Compound & Space group & System & Method & Result \\
\hline
Sc$_4$Ti$_2$MgZnN$_2$ & I4/mmm, #139 & - & r2SCAN & V/N 16.3 Å³/atom \\
WMn$_2$Pt & P4/mmm, #123 & - & HSE06 & density of electronic states g(E) within roughly 0.2 eV on either side of the Fermi level 0.382 states/eV per atom; spin polarization near E$_F$ 6.35 %; highest spin magnetic moment among all atomic sites 3.359 Bohr magnetons \\
Sr$_3$PbO$_4$ & I4mm, #107 & - & rVV10 & electron effective mass 0.84 mₑ \\
AuPd$_2$Sn & P3m1, #156 & on the lattice of AuAg2Sn & PBEsol+DMFT & calculated VBM–CBM gap 0.00 eV \\